[HSE06] interstitial H in amorphous InGaZnO4 (cooled at 270 K/ps), 168-atom sample no. 1, Fermi level at the conduction band minimum, against ½H2 (remark: a learned potential made the glass; the activation energy is too high, to judge by measurements): lowest formation energy plus long-range migration barrier (charge +1) = 0.50 eV
[r2SCAN+rVV10] a-SiO2 with a surface OH coverage of 4.1 per nm², reaction O-H* + Mo(cht)(CO)3 → O-Mo(CO)3(cht·H)* (Mo(cht)(CO)3 = tricarbonyl(cycloheptatriene)molybdenum) at a full inhibitor layer of trimethoxy(propyl)silane (bound by Si(nPr)(OMe)3 + H* → SiC5H13O2* + CH4O; 2.8 per nm²), less one molecule per cell,, 1.45 nm² surface unit cell (remark: not checked against measurements; an unconfirmed saddle; one patch of a glass that a learned potential made; the slab has a lower form): transition-state energy (relative to the separated reactants) = 0.55 eV, activation barrier (from the adsorbed state) = 1.50 eV, shift of the transition-state energy by the inhibitor (inhibited less uninhibited surface, each at its best site) = 0.50 eV
[LAK on r2SCAN geometries] amorphous InGaZnO_x (In/Ga/Zn molar ratio 1/4/1), H atom (neighbours Zn at 1.70 Å (which has 3 O), In at 2.04 Å (4 O); nearest O at 2.66 and 2.71 Å) at an O vacancy holding one H (charge 0; as H on metal; the missing O was bonded to 1 In, 1 Ga and 1 Zn; nearest metals Ga at 1.7 Å, In at 1.8 Å, Zn at 2.1 Å, Ga at 3.5 Å and Zn at 3.6 Å) (remark: a learned potential made the glass; it may ionize in a larger cell; this form is never the stable one in HSE06): net s spin on the atom (in its PAW sphere) = 0.071 electrons
[r2SCAN] amorphous InGaZnO_x (In/Ga/Zn molar ratio 2/1/1), O atom (bonded to 2 In and 1 Ga; 2.93 Å from the defect) at an O vacancy (charge 0; the missing O was bonded to 1 In, 1 Ga and 1 Zn; nearest metals Ga at 1.5 Å, In at 1.9 Å, Zn at 2.5 Å, Ga at 3.4 Å and Zn at 3.5 Å) (remark: such values missed their lab check; a learned potential made the glass): quadrupole coupling C_Q of ¹⁷O = 4.91 MHz, field-gradient asymmetry η = 0.49
[r2SCAN + SOC + Boltzmann transport with a constant mean free path] Tl5La3 (space group Cmcm), r2SCAN-relaxed structure, b < a < c (remark: not checked against measurements): transverse orbital magnetoresistance Δρ/ρ (averaged over three axes, with field times mean free path at 100 T nm) = 3.5 %, transverse orbital magnetoresistance Δρ/ρ (averaged over three axes, with field times mean free path at 1000 T nm) = 80 %, longitudinal orbital magnetoresistance Δρ/ρ (averaged over three axes, with field times mean free path at 100 T nm) = 1.2 %, longitudinal orbital magnetoresistance Δρ/ρ (averaged over three axes, with field times mean free path at 1000 T nm) = 19 %
[PBE0-D3(BJ)//ωB97X-D3(BJ)] gaseous SnBr, name: tin monobromide (remark: not checked against measurements): vertical ionization energy = 7.17 eV, adiabatic ionization energy = 7.12 eV, vertical electron affinity = 1.29 eV, adiabatic electron affinity = 1.44 eV, anion vertical detachment energy = 1.52 eV
[HSE06 + Boltzmann transport with a constant relaxation time] PtSrGe (space group P213), r2SCAN-relaxed structure (remark: the same calculation in r2SCAN missed its lab check on Hall coefficients for a constant mean free path): ordinary weak-field Hall coefficient at 295 K (negative if electron-like) = 12.2 ×10⁻¹⁰ m³/C
[r2SCAN-D4/SMD//B3LYP-D4 with no outer waters] aqueous conversion of [MoF2(OH)3(H2O)]⁻ (distorted octahedral, triplet) to [MoF2(OH)3]⁻ (trigonal bipyramidal, triplet), stoichiometry completed with H₂O(l) (remark: not checked against measurements): standard Gibbs energy change at 25 °C = -9.7 kJ/mol
[HSE06] In-doped m-HfO2 (P21/c), 12.5 cat% In, with 3.12% compensating O vacancies, fully relaxed Hf28In4O62 supercell, one special quasi-random structure (remark: not checked against measurements): computed band gap (counting any defect levels) = 5.21 eV
[optB88-vdW//rev-vdW-DF2] BHBr2 adsorbed on W(110) (remark: the same calculation in rev-vdW-DF2 missed its lab check; some starts fell apart, so it may be short-lived): adsorption energy (negative if bound) = -2.69 eV, formation energy (against HBr(g), BH3(g) and H2(g)) = -4.25 eV
[HSE06 ΔSCF on r2SCAN+rVV10 geometries] hydroxylated (010) surface of β-Ga2O3 with OH densities of 5.8 nm⁻² (terminal) and 5.8 nm⁻² (bridging), surface O atom (bonded to 2 Ga, and to Mo of the adsorbate; 1.9 Å below the adsorbate-free surface's top heavy atom) beside the adsorbed product of the step O-H* + MoO2Cl2 → O-MoO2Cl* + HCl, adsorption density 0.73 nm⁻² (remark: its lab check passed, but had no case like this; the product may have lower forms): core-level O 1s binding energy (from the vacuum level of the adsorbate-free surface, calibrated to one measured line) = 536.33 eV, core-level O 1s binding-energy shift (relative to the substrate's own line) = 0.57 eV
[rev-vdW-DF2//r2SCAN+rVV10] bare Pt(111), etch step NF3(g) → F (on 1 Pt) + NF2 (on 1 Pt) (NF3 breaking its N-F bond), 1.07 nm² cell (remark: not checked against measurements; its electronic state is in doubt): activation barrier (from the adsorbed state) = 0.19 eV, transition-state energy (relative to the separated reactants) = 0.06 eV, reverse barrier = 1.33 eV, overall barrier (largest rise from any state to a later one) = 0.19 eV
[scalar-relativistic ωB97M-V] isolated neutral Nb–Ba diatomic system, lowest state found, head-on (180° c.m. scattering), c.m. energies (remark: not checked against measurements): distance of closest approach (at 1000 eV) = 0.711 Å, distance of closest approach (at 3000 eV) = 0.510 Å
[rev-vdW-DF2] one K atom on free-standing monolayer 1H-TaS2 with one S vacancy in the upper face, where it lands from below: Bader charge of K = 0.89 e, Hirshfeld moment of K = 0.00 μB, net spin moment = 0 μB, shortest K-S distance = 3.10 Å
[LAK on r2SCAN geometries] amorphous InGaZnO_x (In/Ga/Zn molar ratio 1/1/4), O atom (bonded to 1 Ga and 3 Zn; 3.87 Å from the defect) at interstitial H (charge -1; as H on metal; nearest metals Zn at 1.6 Å, Zn at 1.7 Å, Zn at 2.9 Å, Ga at 3.2 Å and In at 3.5 Å) (remark: such values missed their lab check; a learned potential made the glass; usually not the lowest form at this charge; includes a lasting rearrangement of the glass): quadrupole coupling C_Q of ¹⁷O = -2.18 MHz
[HSE06-D3(BJ)//r2SCAN+rVV10] AlN(10-10), with one OH on each top Al and one H on each top N, etch step *Al + *OH + HCl(g) → *Al-Cl + H2O(g) (HCl turning OH into H2O), 0.93 nm² cell (remark: not checked against measurements; a higher saddle may lie on the way; the saddle covers only a later part of the step; the surface is metastable, as it has a lower form): activation barrier (from the start of the path) = 0.58 eV, transition-state energy (relative to the separated reactants) = -0.18 eV
[r2SCAN+rVV10] oxygen vacancy near the a-Al2O3/a-InGaZn4O7 interface, 5.1 Å into the amorphous Al2O3 from interface 2, total charge 0, reaction: the O vacancy + H2 → 2 H on its cations (remark: one path at one site in one model; not checked against measurements): energy of the final state relative to the neutral site alone and H2 in the gas = -0.97 eV
[ωB97X-D3(BJ)] gaseous AuMe2(PMe3)⁺, singlet, cation of: dimethyl(trimethylphosphine)gold: zero-point energy = 5.151 eV
[ωB97M-V/SMD//B3LYP-D4 with no outer waters and a literature proton hydration energy] aqueous equilibrium [SbCl3(OH)]⁻ + Cl⁻ + H⁺ ⇌ [SbCl4(H2O)]⁻ (remark: not checked against measurements, and ωB97M-V/SMD's mean absolute error on binding constants is 8.1 log units): log10 of the equilibrium constant at 25 °C = 2.4, standard Gibbs energy of reaction at 25 °C = -13.7 kJ/mol
[r2SCAN+rVV10] Sn(NMe2)4 adsorbed on hydroxylated monoclinic HfO2(-111), with 2.3 terminal OH, 2.3 bridging OH and 2.3 H2O per nm², coverage 0.76 per nm², intact (remark: at best metastable, as a reacted form is lower in r2SCAN+rVV10; a bond of the surface opens): net Bader charge on the adsorbate = 0.11 e, vacuum level shift on adsorption = -0.57 eV
[r2SCAN+rVV10] Ru(0001) surface with a 1/4 ML p(2×2) oxygen adlayer in hcp hollow sites, C atom (in C2H6N; bonded to 3 H and N; C-N 1.47 Å) of the adsorbed product of the step Ti(NMe2)4 → Ti(NMe2)3* + NMe2*, adsorption density 0.99 nm⁻² (remark: the product may have lower forms): bond length C-H = 1.10 Å, height above the adsorbate-free surface's top heavy atom = 1.6 Å
[ωB97M-V without VV10//ωB97X-D3(BJ)] gaseous CoI(CO)2, name: dicarbonyliodocobalt: dipole moment = 4.48 D
[transition-state theory on optB88-vdW//r2SCAN+rVV10 (no better than guessing on published processes)] amorphous MoO3 slab model of molybdenum native oxide with 4.1 OH/nm² compared to an amorphous SiO2 slab with 4.1 OH/nm², initial uptake of tetraisopropoxohafnium with no inhibitor, precursor pressure at the surface 10 Pa (remark: r2SCAN+rVV10 missed its lab check on sticking probabilities; first steps on ideal surfaces, not a film's selectivity; one patch of a glass that a learned potential made; the slab has a lower form; this approach missed its lab check on selectivity; uptake on oxidised Mo may be too high): log10 of the uptake rate on oxidised Mo over that on SiO2 (150 °C) = 0.0, log10 of the uptake rate on oxidised Mo over that on SiO2 (250 °C) = 0.0, log10 of the uptake rate on oxidised Mo over that on SiO2 (350 °C) = 0.0
[r2SCAN] SiC (space group F-43m), tensile loading in the [110] direction, uniaxial stress state: Young's modulus (at small strain) = 492 GPa